We ran DFT-r2SCAN on the (103) facet of Pt2Rh5 in #139 and found that its surface energy is 2.3 J/m².
When the (114) facet of In2HgGeN4 in #121 is calculated with DFT-r2SCAN, the surface energy is 1.7 J/m².
We ran DFT (LDA) on the (0001) facet of Ir3Si2 in #164 and found that its surface energy is 2.5 J/m².
When the (101) surface of Ca2Ga2O5 in Ima2 is calculated with r2SCAN+rVV10 (remark: may be polar), the surface energy is 1.7 J/m².
When the (021) surface of Be15CrO16 in Cm is calculated with DFT-r2SCAN, the surface energy is 1.2 J/m².
We ran r2SCAN+rVV10 on the (013) facet of PbGaZnSb3 in #44 (remark: perhaps lowered by a distortion) and found that its surface energy is 0.6 J/m².
When the (10-10) facet of Co4UB in #191 is calculated with DFT-r2SCAN, the surface energy is 2.2 J/m².
When the (112) surface of Pd5SnP in P4/mmm is calculated with DFT-r2SCAN, the surface energy is 1.2 J/m².
When the (01-12) facet of AlFe3Si2 in #164 (spin-restricted) is calculated with DFT-r2SCAN, the surface energy is 2.5 J/m².
We ran DFT-r2SCAN on the (001) facet of orthorhombic bismuth tantalate and found that its surface energy is 0.9 J/m².
When the (100) surface of PrPt2 in Fd-3m is calculated with DFT-r2SCAN, the surface energy is 1.4 J/m².
When the (311) facet of AlAg2Sr2 in #43 is calculated with DFT-PBEsol, the surface energy is 0.7 J/m².
We ran DFT-r2SCAN on the (10-10) facet of Rh3Ni2La in #191 (spin-restricted) and found that its surface energy is 2.0 J/m².
We ran DFT-r2SCAN on the (110) facet of Zn2PtTi in #63 (remark: perhaps lowered by a distortion) and found that its surface energy is 1.5 J/m².
We ran DFT-r2SCAN on the (001) facet of InZn4Cu15 in #123 and found that its surface energy is 1.2 J/m².
We ran r2SCAN+rVV10 on the (100) facet of W2NbO8 in #11 and found that its surface energy is 0.5 J/m².
When the (110) facet of nickel orthotitanate in #227 is calculated with r2SCAN+U, the surface energy is 1.7 J/m².
When the (0001) facet of Al4PdSi in #166 is calculated with DFT-r2SCAN, the surface energy is 1.3 J/m².
When the (210) surface of BaPdSi in P213 is calculated with DFT-r2SCAN, the surface energy is 1.0 J/m².
When the (100) facet of Ni5La9O19 in #51 is calculated with DFT-r2SCAN, the surface energy is 1.4 J/m².
We ran r2SCAN+rVV10 on the (11-1) facet of Ga2Ag2SeS3 in #5 and found that its surface energy is 0.6 J/m².
We ran DFT-r2SCAN on the (101) facet of RhBaGe3 in #107 and found that its surface energy is 0.9 J/m².
When the (110) facet of Ni3LaGe2 in #74 (spin-restricted) is calculated with DFT-r2SCAN (remark: perhaps lowered by a distortion), the surface energy is 1.1 J/m².
When the (100) facet of AlIn2N3 in #36 is calculated with r2SCAN+rVV10, the surface energy is 1.9 J/m².
We ran DFT-r2SCAN on the (11-23) facet of SnAlMo3Nb3 in #146 and found that its surface energy is 2.5 J/m².
When the (01-18) facet of AlMg3Sm4 in #166 is calculated with DFT-r2SCAN, the surface energy is 1.0 J/m².
When the (301) facet of lutetium cobaltite perovskite (spin-restricted) is calculated with DFT-r2SCAN (remark: may be polar), the surface energy is 2.0 J/m².
We ran r2SCAN+rVV10 on the (001) facet of Al4Li3KSe6 in #12 and found that its surface energy is 0.5 J/m².
When the (103) facet of TaZr15O32 in #23 is calculated with DFT-r2SCAN, the surface energy is 1.4 J/m².
When the (010) surface of MgZn4O5 in Cmc21 is calculated with DFT-r2SCAN, the surface energy is 1.2 J/m².
When the (110) facet of InAg5Ba in #119 is calculated with DFT-r2SCAN, the surface energy is 0.7 J/m².
When the (211) facet of Ta3B2 in #127 is calculated with DFT-PBEsol, the surface energy is 3.6 J/m².